Calculated properties

r2SCAN run on low-density a-InGaZnO₄ model with ρ = 5.24 g·cm⁻³, O atom (neighbours Ga at 1.79 Å (which has 4 O), Ga at 1.87 Å (5 O), Zn at 1.91 Å (4 O)), quenched structure 3, no defects (remark: not checked against measurements; a learned potential made the glass) finished: initial-state chemical shift of the O 1s binding energy from its mean in the defect-free film = -0.49 eV
r2SCAN run on amorphous In-Ga-Zn oxide (In:Ga:Zn = 10:1:1), O atom (bonded to 3 In; 2.83 Å from the defect) at an O vacancy (charge +2; the missing O was bonded to 3 In; nearest metals In at 2.3 Å, In at 2.3 Å, In at 2.5 Å, In at 3.1 Å and In at 3.2 Å) (remark: not checked against measurements; a learned potential made the glass; without the cell's charged background, about 0.2 eV higher per unit of positive charge; with the core hole its sign may differ) finished: initial-state chemical shift of the O 1s binding energy from its mean in the defect-free film = 0.53 eV, defect-induced initial-state shift in the O 1s binding energy of the same atom = 0.01 eV
r2SCAN run on amorphous InGaZnO_x (In/Ga/Zn molar ratio 1/1/2), O atom (bonded to 1 In and 3 Zn; 3.37 Å from the defect) at interstitial H (charge -1; as H on metal; nearest metals Zn at 1.7 Å, In at 1.9 Å, Ga at 2.9 Å, Zn at 3.4 Å and Zn at 3.5 Å) (remark: not checked against measurements; a learned potential made the glass; usually not the lowest form at this charge; without the cell's charged background, about 0.2 eV higher per unit of positive charge; with the core hole its sign may differ) finished: initial-state chemical shift of the O 1s binding energy from its mean in the defect-free film = 0.15 eV, defect-induced initial-state shift in the O 1s binding energy of the same atom = 0.00 eV
r2SCAN run on amorphous InGaZnO_x (In/Ga/Zn molar ratio 4/2/3), O atom (bonded to 2 In and 2 Zn; 3.90 Å from the defect) at interstitial H (charge +1; as a hydroxyl; nearest metals Zn at 2.3 Å, Zn at 2.4 Å, Zn at 2.4 Å, In at 2.5 Å and Ga at 3.0 Å) (remark: not checked against measurements; a learned potential made the glass; without the cell's charged background, about 0.2 eV higher per unit of positive charge; with the core hole its sign may differ) finished: initial-state chemical shift of the O 1s binding energy from its mean in the defect-free film = 0.43 eV, defect-induced initial-state shift in the O 1s binding energy of the same atom = 0.18 eV
r2SCAN run on amorphous InGaZnO_x (In/Ga/Zn molar ratio 3/1/2), O atom (bonded to 1 In, 1 Ga and 2 Zn; 3.94 Å from the defect) at an O vacancy holding one H (charge -1; as H on metal; the missing O was bonded to 4 In; nearest metals In at 1.9 Å, In at 2.0 Å, In at 2.3 Å, In at 2.3 Å and Ga at 3.5 Å) (remark: not checked against measurements; a learned potential made the glass; metals trap two of the electrons, and in HSE06 such forms are almost never as stable as charge +1; without the cell's charged background, about 0.2 eV higher per unit of positive charge; with the core hole its sign may differ) finished: initial-state chemical shift of the O 1s binding energy from its mean in the defect-free film = -0.11 eV, defect-induced initial-state shift in the O 1s binding energy of the same atom = 0.06 eV